crystal & symmetry & theory & remark & mixing enthalpy with respect to I4/mmm Mg$_{2}$PdH$_{4}$ and I4/mmm Mg$_{2}$PtH$_{4}$ [meV atom⁻¹] \\
\hline
Mg$_{4}$PdPtH$_{8}$ & Cmmm & TM & doubtful: it includes the strain energy of another functional's geometry & -0.513 \\